Calculated properties

We ran DD-r2SCAN on a Cl–Sc defect pair ($\mathrm{Cl_{O}}$–$\mathrm{Sc_{Zr}}$) in baddeleyite (zirconium(IV) oxide) (ground-state structure at each charge state q) (remark: the supercell may bias an open shell's anisotropy; unreliable, as a carrier is only weakly bound; not checked against measurements) and found that its algebraically smallest eigenvalue of P$_{ij}$, the elastic dipole tensor, in the -1 charge state with E$_F$ at the valence-band edge (positive if the crystal expands) is 2.4 eV, its intermediate principal value of the elastic dipole tensor (positive = expansive) for charge state -1, Fermi level at the VBM is 9.7 eV and its maximum principal elastic dipole, charge -1, E$_F$ − E$_{VBM}$ = 0 (positive for expansion) is 18.3 eV.